Simulation summary

| compound | space group | system | functional | remark | result |
|---|---|---|---|---|---|
| Si3Ge (P-4m2) with Te on 4.17% of the Si sites (1.5×10²¹ cm⁻³) | - | ordered alloy, periodic array of neutral dopants, site beside 2 Si and 2 Ge, at the undoped r2SCAN lattice, site symmetry mm2, no spin-orbit coupling | r2SCAN | not checked against measurements; another form is close in energy, and other methods may prefer it | number of free electrons donated by each dopant atom 2 |
| tetragonal (P42/nmc) HfO2 with La on 6.25% of the cation sites and compensating vacancies on 1.56% of the O sites | - | clamped to the polar phase's (111) plane at -3% biaxial strain, in its own lowest orientation, one quasi-random Hf30La2O63 cell | r2SCAN+rVV10 | not checked against measurements; the tetragonal cell is distorted, and is tetragonal only on average | computed band gap Eg (counting any defect levels) 4.74 eV |
| a free-standing (0001) film of 2 cation layers cut from wurtzite (P63mc) GaN | - | 2×2 cell, with 1 × (N³⁻ added on the positive face and N³⁻ taken off on the negative face) per 35 Å² cell, faces named by its polarization as cut | one-shot HSE06 on r2SCAN+rVV10 orbitals and geometries | not checked against measurements; the film left that phase as it relaxed, and what it became depends on the search; the phase may yet survive in DFT; the k-mesh can miss a band edge | ionisation energy of the positively polarised face 5.46 eV; ionization energy of the negative polar surface 5.89 eV; electron affinity of the positive polar surface 3.02 eV; P− surface electron affinity 3.45 eV; computed band gap Eg (counting any surface states) 2.44 eV |
| two-atom system of uncharged Se and Os in free space | - | zero of energy at infinitely separated atoms, lowest electronic state obtained | scalar-relativistic LDA | not checked against measurements; lacks spin-orbit coupling, which matters here | E_int at R = 1.1 Å 122.4 eV; E_int at R = 1.2 Å 74.31 eV; E_int at R = 1.3 Å 44.10 eV; E_int at R = 1.4 Å 24.97 eV; E_int at R = 1.5 Å 12.81 eV; E_int at R = 1.6 Å 5.148 eV |
| MoCp adsorbed on Mo(111) | - | - | rev-vdW-DF2 | - | net adsorbate charge (Bader partitioning of the electron density) -0.09 e; ΔΦ_ads at an area of 1.2 nm² per adsorbate -0.31 eV; highest harmonic vibrational frequency of the adsorbate 3150 cm^-1 |
| beta-Ga2O3 | C2/m | P on O's site, charge +2, spin 1/2, on the O site with 3 Ga at a mean 1.91 Å, about C1 symmetry, nucleus: Ga with 3 O at 1.80 to 1.85 Å and 1 P at 2.24 Å, 2.24 Å from the atom with the most spin | PBEsol on HSE06 geometries | this charge is never the stable one | CQ(⁶⁹Ga) 15.7 MHz; spin-up minus spin-down electron count in the atom's Voronoi cell 0.011 electrons |
| O₂ adsorbed on Ru(0001) with an O precoverage of 5.9 nm⁻² | - | A = 1.02 nm² | optB88-vdW//rev-vdW-DF2 | the same calculation in rev-vdW-DF2 missed its lab check on clean surfaces | adsorption energy (negative values indicate binding) -1.97 eV |
| RuAl(110) + 12.0 Br/nm² (adsorbed on the bare surface) | - | removal of one surface atom as RuBr4(g), cell area 1.00 nm² | r2SCAN+rVV10 | not checked against measurements; a rebuilt layer, which a real surface needn't reach; an upper bound; r2SCAN+rVV10's magnetism here may be an artefact | ΔE_removal at the most favorable site found, with any ligands drawn from the surface 5.67 eV |
| BiRe2O6 | C2/c | r2SCAN structure, axes b < c < a | HSE06 + Boltzmann transport with a constant mean free path | not checked against measurements | relative resistivity change in a transverse magnetic field (orbital effect, averaged over three axes, B times mean free path of 100 T nm) 1.5 %; relative resistivity change in a transverse magnetic field (orbital effect, averaged over three axes, B times mean free path of 1000 T nm) 46 %; orbital LMR at B × MFP = 100 T nm (mean of three axes) 0.70 %; orbital LMR at B × MFP = 1000 T nm (mean of three axes) 15 % |
| pyridine adsorbed on amorphous SiO2 with 2.1 OSiMe3 and 2.1 OH per nm² | - | intact molecule, surface coverage 0.69 nm^-2 | r2SCAN+rVV10 | distant slab atoms move, so it may depend on the cell's size; one small patch, and a learned potential made the glass; the surface is metastable, as it has a lower form | minimum H-bond length, surface O-H···N (H···acceptor distance) 1.64 Å |
| chlorine-modified In₂O₃(111) (bixbyite, bare starting surface, 3.4 substitutions/nm², each replacing one O with 2 Cl) | - | reaction O(surface) + 2 HCl(g) → 2 Cl(surface) + H2O(g), cell area 1.78 nm² | r2SCAN+rVV10 | not checked against measurements; a rebuilt layer, which a real surface needn't reach | average reaction energy from zero to this coverage -2.39 eV; mean differential reaction energy over the coverage step from 1.7 per nm² to this coverage -1.68 eV |
| polar Pca2₁ phase of HfO₂ with 3.12 cat.% Ca and compensating vacancies on 1.56% of O sites | - | (001) layer under equibiaxial strain of -3%, one Hf₃₁CaO₆₃ special quasi-random cell, domain-wall-free switching with interchange of spacer and polar sublayers | r2SCAN+rVV10 | this method missed its lab check; real films switch at far lower fields | Ec (intrinsic, max. path slope, forward) 15.9 MV/cm; intrinsic switching field from the maximum slope of the energy path, backward 15.4 MV/cm |
| CCHCHCHCO adsorbed on the Rh (211) facet | - | - | rev-vdW-DF2 | - | minimum adsorbate–surface C–Rh distance 1.97 Å; minimum adsorbate–surface O–Rh distance 2.06 Å; d_max(C-C) within the adsorbate 1.49 Å; maximum C-H bond length within the adsorbate 1.10 Å; length of the C–O bond in the adsorbed state 1.29 Å |
| interstitial H in amorphous InGaZnO4 of low density (4.75 g/cm³) | - | 168-atom sample no. 3 | HSE06 (relaxed in HSE06) + transition-state theory with r2SCAN prefactors | a learned potential made the glass; the activation energy is too high, to judge by measurements | activation energy of the defect diffusion coefficient, charge +1, 100–400 °C 1.62 eV; log10 of the diffusion pre-exponential factor D0 in cm²/s, charge state +1, 100 to 400 °C -1.4 |
| gas-phase reaction Mg(NEtMe)2 + H2O → Mg(NEtMe)(OH) + HNEtMe | - | - | CCSD(T)//PBE0-D3(BJ) | not checked against measurements | reaction enthalpy at 298 K -59.8 kJ/mol |
| reaction Al(acac)Cl* → AlCl* + acac* on Al-terminated θ-CuAl2(001) | - | acac: acetylacetonate | harmonic transition-state theory on optB88-vdW//rev-vdW-DF2 | the same calculation in rev-vdW-DF2 missed its lab check on barriers; the surface itself rearranges; DFT didn't follow the whole path | log10 of the rate constant of the forward reaction in s⁻¹ at 200 °C 4.5; log10 of the rate constant of the forward reaction in s⁻¹ at 300 °C 5.9; log10 of the rate constant of the forward reaction in s⁻¹ at 400 °C 7.0; log10 of the site-normalized backward rate constant in s⁻¹ at unit coverages, 300 °C 11.4 |
| solid Hf(C7H7)(C5H5) (C7H7 has SMILES C1=CC=C[CH-]C=C1) | - | molecular crystal, space group Pnma, 4 formula units per primitive cell, hypothetical packing copied from the Zr analogue | PBE0-D4//rev-vdW-DF2 | the same calculation in rev-vdW-DF2 missed its lab check on differences between like compounds; melting and decomposition are ignored; this method overstates metal-organics' vapor pressures, on average over tenfold; a very soft mode may overstate the entropy and pressure | common logarithm of the equilibrium vapor pressure in Pa at 25 °C -0.2; common logarithm of the equilibrium vapor pressure in Pa at 100 °C 2.8; common logarithm of the equilibrium vapor pressure in Pa at 150 °C 4.2; common logarithm of the equilibrium vapor pressure in Pa at 200 °C 5.3; temperature at which the vapour pressure of the solid reaches 1 Torr 352 K |
| silicon (Si) | - | vanadium interstitial defect, charge +2, spin 3/2, about Td symmetry, nucleus: Si with 4 Si at 2.35 to 2.36 Å, 4.53 Å from the atom with the most spin, mean of 12 alike | r2SCAN on HSE06 geometries | the isotropic part lacks core polarization | ²⁹Si a_iso -0.10 MHz; A_dip(²⁹Si) (A∥ = A_iso + 2A_dip) 0.17 MHz |
| Ge-Si bond oxidation by HO₂⁻(aq) (Ge(OSiH₃)₃-SiH₃ cluster, model for SiGe under native oxide) | - | extra explicit H2O: 3, etchant: 1 mol/L, reaction type: multistep oxidation | ωB97M-V/SMD//B3LYP-D4 | this method missed its lab check; the vibrations don't confirm a saddle | ΔE‡_el (separated reactants → TS1, Ge-O bond formation) -33.4 kJ/mol |
| wurtzite AlN doped with 16.7% B on the cation sites | - | (0001) film, εxx = εyy = -3%, single SQS cell (Al₄₀B₈N₄₈) | r2SCAN+rVV10 | this method missed its lab check | ε∞,⊥ 4.26; high-frequency dielectric constant parallel to the c axis 4.61 |
| bare W(110) against amorphous Si₃N₄ having 4.3 NH₂ and 4.3 NH sites per nm² | - | initial uptake of AlCl3 after the inhibitor aniline (100 Pa; a layer with a one-molecule gap in each cell wherever it stays), 10 Pa precursor partial pressure | transition-state theory on rev-vdW-DF2//r2SCAN+rVV10 (no better than guessing on published processes) | this method missed its lab check on sticking probabilities; first steps on ideal surfaces, not a film's selectivity; one patch of a glass that a learned potential made; the slab has a lower form; this approach missed its lab check on selectivity; uptake on Si3N4 may be too high; uptake on W(110) may be too high | decadic logarithm of the uptake rate ratio r(W(110))/r(Si₃N₄) at 150 °C 0.0; decadic logarithm of the uptake rate ratio r(W(110))/r(Si₃N₄) at 250 °C 0.0; decadic logarithm of the uptake rate ratio r(W(110))/r(Si₃N₄) at 350 °C 0.0 |
| 1L MoS₂, adsorbed hydrogen at an areal density of 8.6 atoms/nm² | - | cell area 1.40 nm² | r2SCAN+rVV10 | a rebuilt layer, which a real surface needn't reach | slab VBM vs. vacuum -4.88 eV; vacuum-aligned CBM energy of the slab -4.61 eV |
| pre-reaction complex of the gas-phase reaction MoOF₄ + Si(NH₂)(OSiH₃)₃ → MoO(NH₂)F₃ + SiF(OSiH₃)₃ | - | singlet; second reactant: a molecular model of an amino group on oxide; surface modeled: silicon oxynitride | ωB97M-V//ωB97X-D3(BJ) | not checked against measurements | relative enthalpy ΔH at 298 K (isolated reactants taken as zero) -90.1 kJ/mol |
| pristine TiN(100) | - | bis(ethylcyclopentadienyl)ruthenium adsorbed on a full inhibitor layer of bis(dimethylamino)dimethylsilane (bound by SiMe2(NMe2)2 → SiC4H12N* + C2H6N*; 1.1 per nm²), less one molecule per cell,, supercell area of 1.78 nm² | transition-state theory on rev-vdW-DF2//r2SCAN+rVV10 | not checked against measurements; with estimated vibrations | Ea(molecular desorption, 250 °C) in the Arrhenius rate law 0.83 eV; log10 of the rate constant for non-dissociative desorption in s⁻¹ at 150 °C 8.4; log10 of the rate constant for non-dissociative desorption in s⁻¹ at 250 °C 10.3; log10 of the rate constant for non-dissociative desorption in s⁻¹ at 350 °C 11.5 |